Computed values

compound & symmetry & case & method & computed E$_g$ [eV] & measured \\
\hline
BiBa$_4$Te$_2$Br & I4/mmm & lattice parameters set to Sr$_4$BiTe$_2$Br values & HSE06 & 0.57 & - \\
LaPdMnGe2 & I-4m2 & +1% biaxial strain in the (110) plane & HSE06 & 0.00 & - \\
AlGa$_2$AsSb$_2$ & P3m1 & lattice parameters set to Ga$_2$AlPSb$_2$ values & HSE06 & 0.28 & - \\
ScAg4Al & F-43m & on the lattice of ScCu4Al & LDA & 0.00 & - \\
NbHf$_3$C$_4$ & Pm$\bar{3}$m & - & HSE03 & 0.00 & - \\
ZnPt$_2$Ir & P4/mmm & - & LDA & 0.00 & - \\
ScInO$_3$ & Imma & lattice parameters set to YScO$_3$ values & mTASK & 2.65 & - \\
ordered Mg$_{0.25}$Cd$_{0.75}$Se & P$\bar{4}$3m & - & DD-r²SCANH & 2.52 & - \\
BaIn3Sb & I4mm & - & PBEsol & 0.00 & - \\
Y$_3$MgN & Pm$\bar{3}$m & +3% biaxial (001) strain at constant perpendicular cell length & HSE06 & 0.00 & - \\
MoGe & Cmcm & lattice parameters set to MoSi values & HSE06 & 0.00 & - \\
AuLaTe$_2$ & Pnnm & - & HSE06 & 2.00 & - \\
AgPt$_2$B & R3m & - & vdW-DF3-opt2 & 0.00 & - \\
Al$_3$RhS$_6$ & R$\bar{3}$ & - & HSE06 & 2.04 & - \\
BN & F-43m & +2.4% biaxial strain in the (110) plane & DD-r²SCANH & 6.34 & unstrained BN (cubic, F-43m): band gap 6.0 eV \\
cubic perovskite BaMoO3 & Pm-3m & -3% uniaxial strain along [111], other dimensions held & PBEsol & 0.00 & - \\
ordered Sn$_{0.5}$Si$_{0.5}$O$_2$ & I$\bar{4}$ & - & HSE06 & 5.24 & - \\
P$_2$Te$_5$ & Fdd2 & - & HSE06 & 1.00 & - \\
TiZrSi & P4/nmm & - & LDA & 0.00 & - \\
ZnSrP & C2/m & - & r²SCAN0 & 1.74 & - \\
GaIn$_2$TeSe$_2$ & P3m1 & - & HSE06+D3(BJ) & 0.81 & - \\
Sn$_3$Si$_2$Ge & Imm2 & -1.5% biaxial (001) strain at constant perpendicular cell length & HSE06 & 0.81 & - \\
Rb2TiCl6 & P-3m1 & - & LDA & 2.00 & - \\
Mg$_2$CaPAs & P3m1 & - & evGW0@r²SCAN & 2.52 & - \\